Computed values

Task: estimate the GGA-PBE result for Heusler Co2VGa.
Answer: net moment 0.5 μB/atom
Measurements on it find a saturation moment per atom of 0.48 μB (L2_1 Heusler).